Computed values

HSE06 (relaxed in HSE06) predicts that interstitial O in amorphous In-Ga oxide (In:Ga = 1:5) (at a site where it rests at charge 0 as a peroxide ion, with O bonded to Ga at 1.88 Å, Ga at 1.96 Å, and O bonded to Ga at 1.87 Å, Fermi level at the conduction band minimum, against ½O2) (remark: a learned potential made the glass; not checked against measurements, and a related check on crystals missed; one site in one model) has a formation energy (charge 0) of 1.19 eV, a formation energy (charge -1) of 0.38 eV and a formation energy (charge -2) of -1.22 eV.
DFT (r2SCAN) predicts that H interstitial in amorphous In-Ga-Zn-O (In:Ga:Zn = 2:1:2) (site average, E$_F$ at the conduction-band edge, referenced to ½H$_2$) (remark: a learned potential made the glass; not checked against measurements) has a formation energy (charge +1) of -1.08 eV and a formation energy (charge -1, counting only the hydride at -1) of 1.30 eV.
rev-vdW-DF2 gives TiHNCl on the mixed nitrogen/titanium-terminated TiN (100) surface (remark: this method missed its lab check) a formation energy (against Ti(s), HCl(g), NH3(g) and H2(g)) of -2.70 eV.
rev-vdW-DF2 gives adsorbed CH$_2$C(C)O on Ru(10$\bar{1}$1) (remark: this method missed its lab check) a formation energy (against CH4(g), H2O(g) and H2(g)) of 2.50 eV.
r²SCAN+rVV10//rev-vdW-DF2 predicts that Zr(N(CH3)2) adsorbed on Si-terminated ZrSi2(021) (axes c < a < b) (remark: the same calculation in rev-vdW-DF2 missed its lab check) has a formation energy (against Zr(s), CH4(g), NH3(g) and H2(g)) of 0.05 eV.
rev-vdW-DF2 gives Ni(CH2CHCH) adsorbed on Ni-terminated δ-Ni2Si(100) (axes b < a < c) (remark: this method missed its lab check) a formation energy (against Ni(s), CH4(g) and H2(g)) of 2.78 eV.
optB88-vdW//rev-vdW-DF2 predicts that AlCl2 adsorbed on Rh(111) (remark: the same calculation in rev-vdW-DF2 missed its lab check; some starts fell apart, so it may be short-lived) has a formation energy (against Al(s), HCl(g) and H2(g)) of -4.27 eV.
DD-PBE0 predicts that O interstitial in amorphous In$_2$O$_3$ (at a site where it rests at charge 0 as a peroxide ion, with O bonded to In at 2.13 Å, In at 2.32 Å, and O bonded to In at 2.18 Å, In at 2.20 Å, In at 2.47 Å, Fermi level at the conduction band minimum, against ½O2) (remark: a learned potential made the glass; not checked against measurements, and a related check on crystals missed; one site in one model) has a formation energy (charge 0) of 1.19 eV and a formation energy (charge -2) of -1.30 eV.
optB88-vdW//rev-vdW-DF2 gives SiI* on Si-terminated CoSi$_2$(111) (remark: the same calculation in rev-vdW-DF2 missed its lab check) a formation energy (against SiH4(g), HI(g) and H2(g)) of -1.34 eV.
rev-vdW-DF2 predicts that Mo(cyclo[CCHCHCHCH])(CO)2(NO) adsorbed on Mo(321) (remark: this method missed its lab check) has a formation energy (against Mo(s), CH4(g), H2O(g), NH3(g) and H2(g)) of 5.68 eV.
optB88-vdW//rev-vdW-DF2 predicts that Ta(CO)* on Si-terminated TaSi$_2$(10$\bar{1}$2) (remark: the same calculation in rev-vdW-DF2 missed its lab check; the surface itself rearranges) has a formation energy (against Ta(s), CH4(g), H2O(g) and H2(g)) of 1.23 eV.
RPBE//rev-vdW-DF2 gives RhF on the mixed aluminum/rhodium-terminated RhAl (110) surface (remark: the same calculation in rev-vdW-DF2 missed its lab check) a formation energy (against Rh(s), HF(g) and H2(g)) of 0.67 eV.
rev-vdW-DF2 predicts that CH2 adsorbed on Si/Ti-terminated Ti5Si3(0001) (remark: this method missed its lab check; the program warned about an electronic state) has a formation energy (against CH4(g) and H2(g)) of -0.05 eV.
optB88-vdW//rev-vdW-DF2 gives Mo(N(CH3)2)2 adsorbed on Mo/N-terminated β-Mo2N(001) (remark: the same calculation in rev-vdW-DF2 missed its lab check) a formation energy (against Mo(s), CH4(g), NH3(g) and H2(g)) of 1.87 eV.
RPBE on r²SCAN geometries predicts that the neutral Ni vacancy in NiAl in Pm$\bar{3}$m, No. 221 (rich limits from the elemental reference phases or the onset of spontaneous vacancy formation, neglecting secondary compound phases) (remark: not checked against measurements) has a formation energy (Ni-rich) of 1.04 eV and a formation energy (Al-rich) of 0.00 eV.
optB88-vdW//rev-vdW-DF2 predicts that SiC on Ru/Si-terminated RuSi(110) (CsCl prototype) (remark: the same calculation in rev-vdW-DF2 missed its lab check) has a formation energy (against CH4(g), SiH4(g) and H2(g)) of 1.94 eV.